According to HSE, monoclinic MgMn2O4 in P21, #4 has a largest absolute integrated magnetization in any Mn atomic sphere of 3.34 μB.

At the r2SCAN+rVV10 level, triclinic C10H13NO in P1, #1 shows a CBM effective mass of 2.00 m0.

At the r2SCAN+rVV10 level, recoil-free γ-ray resonance absorption by antimony-121 in triclinic Sb(CH3)(N3)2 in P-1, #2 shows an isomer shift at Sb nuclei (InSb standard) of -4.97 mm/s, a Sb quadrupole coupling constant of 31.53 mm/s, an electric field gradient Vzz at Sb of -71.9 ×10²¹ V/m² and an EFG asymmetry parameter η at the Sb site of 0.20.

According to r2SCAN+rVV10, monoclinic NiTiSnSe3 in P21/m, #11 has a calculated band gap in the presence of spin-orbit coupling of 0.00 eV.

According to r2SCAN+U, orthorhombic NiTeO4 in Imma, #74 has a mean Ni Bader volume of 9.3 Å³, a mean Te Bader volume of 9.2 Å³ and a mean O Bader volume of 14.9 Å³.

According to r²SCAN, RaCdGe in P63/mmc has a DOS(EF) (with SOC) of 0.10 per eV per atom.

According to r²SCAN, tetragonal Mg3Si2 in P4/mbm, #127 has an absorption cross section per particle volume (C_abs/V) for a small sphere immersed in water, 400 to 700 nm of 13 μm²/μm³ and an absorption cross section per particle volume (C_abs/V) for a small sphere immersed in water, 700 to 1350 nm of 4.3 μm²/μm³.

At the r²SCAN level, tetragonal Hf2Fe in I4/mcm, #140 shows a mean Hf Bader volume of 17.4 Å³ and a mean Fe Bader volume of 19.5 Å³.

According to r²SCAN, orthorhombic CaIr2Ga3 in Cmcm, #63 has a calculated band gap in the presence of spin-orbit coupling of 0.00 eV.

According to r²SCAN, rhombohedral Ca3RuO6 in R-3, #148 has an incompressibility of 115 GPa.

According to r²SCAN, monoclinic Mg8CuZn2 in C2/m, #12 has a size of the Zn NMR quadrupolar coupling CQ of 4.75 MHz and a highest-frequency Zn NQR line of 1.28 MHz.

At the r2SCAN with spin–orbit coupling level, tetragonal Ag2MgSnS4 in P-42m, #111 shows an energy separation of the spin-split valence bands of 0.00 meV, a spin-splitting coefficient αVB of 0.08 eV Å, a CB spin splitting of 0.00 meV and a conduction-band spin-splitting coefficient α of 0.11 eV Å.

According to r2SCAN+U+rVV10, monoclinic Mn3Cl7F in Cm, #8 has a manganese 3d density of states at the Fermi energy per eV per manganese atom of 0.081, a chlorine 3p density of states at the Fermi energy per eV per chlorine atom of 0.062 and a fluorine 2p density of states at the Fermi energy per eV per fluorine atom of 0.002.

According to r²SCAN, cubic FeNiRuAl in F-43m, #216 has a mean Bader effective charge QB of Fe of 0.51 e, a mean Bader effective charge QB of Ni of -0.69 e, a mean Bader effective charge QB of Ru of -1.72 e and a mean Bader effective charge QB of Al of 1.90 e.

At the r²SCAN level, perovskite SrHfS3 in Pnma, #62 shows an incompressibility of 59 GPa.

At the r²SCAN level, Mg5Rh3 in I4/mmm shows a Drude plasma frequency of 4.84 eV, an rms electron group velocity at EF of 7.05 ×10⁵ m/s, a ρ0 × λ of 15.5 ×10⁻¹⁶ Ω m², an ωp,min of 4.78 eV, a maximum Drude plasma frequency of 4.97 eV and a ρ0λ along the best axis of 15.3 ×10⁻¹⁶ Ω m².

According to r²SCAN, ZrZnSi in Pnma has a stiffness matrix element C11 of 256 GPa, a stiffness matrix element C12 of 84.4 GPa, a stiffness matrix element C13 of 72.6 GPa, a stiffness matrix element C22 of 247 GPa, a stiffness matrix element C23 of 91.2 GPa and a stiffness matrix element C33 of 200 GPa.

At the HSE level, rhombohedral CdAlSbSe in R3m, #160 shows a calculated Eg (direct) of 1.27 eV, a calculated band gap in the presence of spin-orbit coupling of 1.06 eV and a calculated minimum vertical band gap in the presence of SOC of 1.06 eV.

At the r²SCAN level, cubic Ta4Ru2N in Fd-3m, #227 shows a reflection dip wavelength λ_dip of 420 nm and a reflectance at the dip minimum of 47 %.

According to r²SCAN, tetragonal Mn3Ni7Ge2 in I4/mmm, #139 has a shortest Mn–Ni distance of 2.49 angstrom, a shortest Ni–Ge distance of 2.51 angstrom and a shortest Ni–Ni distance of 2.52 angstrom.

According to r²SCAN, tetragonal VMo2Cr in P4/mmm, #123 has an ε2^inter(0.5 eV) of 52, an ε2^inter(0.75 eV) of 37, an ε2^inter(1 eV) of 44, an ε2^inter(1.25 eV) of 41, an ε2^inter(1.5 eV) of 34 and an ε2^inter(2 eV) of 36.

At the r²SCAN level, tetragonal SrYAg2 in P4/mmm, #123 shows a strontium 4d density of states at the Fermi energy per eV per strontium atom of 1.03, an yttrium 4d density of states at the Fermi energy per eV per yttrium atom of 1.18 and a silver 4d density of states at the Fermi energy per eV per silver atom of 0.063.

At the r2SCAN shifted to the HSE06 gap level, orthorhombic AgCrZrS4 in Imma, #74 shows a refractive index n (λ → ∞) of 2.97, an electronic contribution to the dielectric constant of 8.80, a refractive index at a wavelength of 589 nm of 3.54, a Δn (long-wavelength limit) of 0.038, a 589 nm birefringence of 0.147 and a direct optical absorption onset E_onset at 1 μm⁻¹ of 1.50 eV.

According to r2SCAN+rVV10, rhombohedral AgHIBr in R3m, #160 has a calculated energy band gap of 2.3 eV.